According to PBEsol ΔSCF on r2SCAN geometries, an O atom (bonded to 2 Hf at 2.00 to 2.09 Å and 1 Ti at 2.02 Å; 2.7 Å from the defect's centre; 2.0 Å into the monoclinic HfO2(010) from the electrode's outer plane) at an O vacancy (2.2 Å into the monoclinic HfO2(010) from the electrode's outer plane) in a stack of monoclinic HfO2(010) between TiN(001) electrodes (remark: atoms' shifts narrowly missed their lab check; one small model of the interface; the stack has a lower, rebuilt form; the shift's zero is unsure by a few tenths of an eV) has a ΔEB(O 1s) with respect to the mean EB 3 to 5.5 Å from the metal in monoclinic HfO2(010) without the defect of -0.58 eV, an O 1s ΔBE, initial-state part (ref. mean line 3–5.5 Å from the metal in defect-free m-HfO2(010)) of -0.25 eV and a final-state (screening) component of the O 1s binding-energy shift with respect to the mean peak position 3–5.5 Å from the metal in monoclinic HfO2(010) without the defect of -0.33 eV.